First-principles data

Formula; System; Theory; Remark; Result
Pca2₁ HfO2 with Al on 6.25% and Nb on 6.25% of the cation sites; +2% biaxial strain relative to the polar phase's (001) plane, lowest-energy orientation for this phase, one Hf28Al2Nb2O64 SQS cell; HSE06 on r2SCAN+rVV10 geometries; not checked against measurements; calculated bandgap energy (counting any defect levels) 4.8 eV
a bilayer of GaSe-type Ga2SeTe (Te-Ga-Ga-Se from the bottom) on GaSe-type Ga2SeTe (Se-Ga-Ga-Te from the bottom) in AbbA BccB stacking; sites lettered from the bottom, anions in capitals; rev-vdW-DF2 with spin-orbit coupling; not checked against measurements; calculated bandgap energy 0.7 eV
polar o-Hf0.5Zr0.5O2 with 6.25% of the cations replaced by Mg and 3.12% of the O sites left vacant as compensation; +2% biaxial strain relative to the polar phase's (001) plane, lowest-energy orientation for this phase, one Hf15Zr15Mg2O62 SQS cell; LDA; not checked against measurements; calculated bandgap energy (counting any defect levels) 3.7 eV
wurtzite-type GaN with chromium substituted on 8.33% of the cation sites; no applied stress, one quasirandom Ga44Cr4N48 supercell, lowest-energy route found for polarity inversion of 48 f.u., path unconstrained; HSE06 on r2SCAN+rVV10 geometries; -; calculated bandgap energy (at the transition state) 1.9 eV
rock salt Al0.75Sc0.25N with Hf on 2.08% of the cation sites and C on 2.08% of the anion sites; stress-free, one quasi-random Al35Sc12HfCN47 cell; HSE06 on r2SCAN+rVV10 geometries; this method missed its lab check; calculated bandgap energy (counting any defect levels) 2.5 eV
P21/c monoclinic HfO2 with cation-site Y (6.25%) and anion-site H (3.12%); fully relaxed Hf30Y2O62H2 supercell, one special quasi-random structure; LDA; not checked against measurements; calculated bandgap energy (counting any defect levels) 4.1 eV
a bilayer of PtSSe (Se-Pt-S from the bottom) on PtSe2 in AbC AcB stacking; sites lettered from the bottom, anions in capitals, strained to a common lattice; rev-vdW-DF2; not checked against measurements; calculated bandgap energy 0.7 eV
polar o-ZrO2 with 6.25% of the cations replaced by Eu and 1.56% of the O sites left vacant as compensation; unstressed, a single quasi-random Zr30Eu2O63 supercell, uniform P reversal in which polar and spacer layers trade places; HSE06 on r2SCAN+rVV10 geometries; 4f levels left out; calculated bandgap energy (at the transition state) 5.5 eV